Crystal & Symmetry & Theory & Remark & E_form [eV/atom] \\
\hline
orthorhombic Ca₂ZnAsSb & Cmc2₁ & DFT (PBEsol) & - & -0.9 \\
orthorhombic Mg₂Ru₃In & Cmmm & PET-OMat-S (machine-learned potential) & - & 0.2 \\
monoclinic Nb₄Co₃Ir₅ & P2/m & optB88-vdW & doubtful: it includes the strain energy of another functional's geometry & -0.3 \\
orthorhombic MgSiAsP & I2₁2₁2₁ & optB86b-vdW & - & -0.4 \\